First-principles data

With HSE06, we obtain for Hg3Au2S4 (space group C222) a calculated band gap of 0.0 eV.

With r²SCAN, we obtain for monoclinic Al₇Ir₆Si₅ (space group Cm, no. 8) (treated as non-magnetic) a calculated band gap of 0.0 eV.

With r2SCAN+rVV10, we obtain for monoclinic Cu₃Tl₂O₄ (space group C2/m, no. 12) a calculated band gap of 0.0 eV.

Calculations on orthorhombic chromium difluoride dioxide (CrO₂F₂) (space group Fdd2, no. 43) with HSE06 yield a calculated band gap of 4.3 eV.